Calculated properties

[rev-vdW-DF2] Q³ α-cristobalite SiO2(101) surface (4.9 SiOH nm⁻²), band of the bend of OH bonded to Hf and Si (one mode per cell) at the reacting site after the step Hf-O-H* + ZnEt2 → Hf-O-ZnEt* + C2H6 (earlier: HfCl4 binds at O-H and loses Cl as HCl, then H2O replaces the grafted group's Cl with OH, releasing HCl (three times)), 1.6 nm² cell (remark: not checked against measurements; the product may have lower forms): infrared intensity (per cell, field normal to the surface) = 4.0 km/mol